DFT results

PBEsol on HSE06 geometries run on 4H-carborundum [No. 186], Mo interstitial (Moᵢ), 4H polytype, charge +3, spin 3/2, about C3v symmetry, nucleus: Si with 4 C at 1.76 to 2.06 Å and 1 Mo at 2.27 Å, 2.27 Å from the atom with the most spin, mean of 3 alike (remark: the ground state is unsure; the isotropic part lacks core polarization) finished: isotropic part of the ²⁹Si hyperfine tensor = 4.90 MHz, ²⁹Si dipolar hyperfine coupling T (A∥ = a_iso + 2T) = 0.80 MHz